Compound & Space group & System & Method & Remark & Result \\
\hline
insertion channel of the gas-phase SiCl2 + IrCl(CO)3 reaction leading to Ir(SiCl3)(CO)3 & - & - & ωB97X-D3(BJ) & - & reaction entropy change ΔS at 298 K and a pressure of 1 bar -176.0 J/(mol K); vibrational zero-point term in Δ_rH 5.3 kJ/mol \\
low-cristobalite SiO2(101) with 4.9 single silanol groups per square nanometre & - & reaction O-SiMe2(NMe2)* + iPrOH → O-SiMe2(OiPr)* + HNMe2 (co-reactant's ligand exchange; following O-H* + SiMe2(NMe2)2 → O-SiMe2(NMe2)* + HNMe2; the grafted Si is bonded to one O of the surface), 1.63 nm² simulation cell & r2SCAN+rVV10 & - & Si-O bond length of the newly formed bond in the product 1.66 angstrom; H-O bond length of the newly formed bond in the product 0.97 angstrom \\
A-type lanthanum sesquioxide & - & Mn-on-La substitution, lowest formation energy configuration for each q & DD-r2SCAN & the supercell may bias an open shell's anisotropy; not checked against measurements & lowest principal value of the force dipole tensor at defect charge q = 0 (positive when it dilates the crystal) -8.1 eV; P_2 (q = 0), elastic dipole tensor eigenvalue with P_1 ≤ P_2 ≤ P_3 (positive for expansion) -2.3 eV; highest principal component of the elastic dipole tensor, P_max (charge state 0, positive for expansion of the host) 0.1 eV \\
titanium disilicide & #70 & freestanding 0.64 nm (001) film, a shortest and c longest, 3 atomic planes, 5.1 ordered O adatoms per nm² on the top side, I ∥ [1-10] at 300 K & r2SCAN meta-GGA & not checked against measurements & G_ball/W (ΔE_F = -0.2 eV) 1.93 G₀/nm; G_ball/W (ΔE_F = -0.1 eV) 1.95 G₀/nm; G_ball/W (ΔE_F = +0.1 eV) 2.97 G₀/nm; G_ball/W (ΔE_F = +0.2 eV) 3.59 G₀/nm \\
perovskite BaTiO3:Ca (7 Ca_Ba per 8 f.u.) & - & one quasi-random cell, stress-free, space group Pm & GGA-PBEsol & not checked against measurements & lowest Γ-point optical phonon frequency (40-atom cell, no LO-TO splitting) 56 cm-1; ω_max(Γ) (optical modes, 40-atom cell, no LO-TO splitting) 810 cm-1 \\
monoclinic gallium sesquioxide & - & Mg-on-Ga substitution, octahedrally coordinated Ga site, q = -1, defect density 1e20 cm⁻³, without phonon-carrier scattering & PBEsol (partly with r2SCAN force constants) + T-matrix and Boltzmann transport & the same calculation in r2SCAN missed its lab check on dopants that give free carriers; the defect's scattering is probably a little low & average inverse phonon lifetime due to defects at 1.5 THz 0.32 ns⁻¹; average inverse phonon lifetime due to defects at 2 THz 1.2 ns⁻¹; average inverse phonon lifetime due to defects at 3 THz 5.0 ns⁻¹; average inverse phonon lifetime due to defects at 4 THz 20 ns⁻¹; average inverse phonon lifetime due to defects at 6 THz 60 ns⁻¹ \\
O_i in low-density a-InGaZnO4 (ρ = 5.53 g/cm³) & - & charge 0, as a peroxide ion, with O bonded to Zn at 2.06 Å, Ga at 2.23 Å, In at 2.43 Å, and O bonded to Zn at 2.03 Å, In at 2.19 Å & r2SCAN meta-GGA & a learned potential made the glass & bond length d(O-O) 1.496 angstrom; highest harmonic frequency from a partial Hessian of the defect atoms only 831 cm-1; ⟨q_Bader⟩ of those O atoms -0.70 e \\
gaseous CF2=CH⁺ & - & cation of: 2,2-difluorovinyl radical & ωB97M-V//ωB97X-D3(BJ) & a ground state's spin is unsure & lowest-energy spin multiplicity 3 \\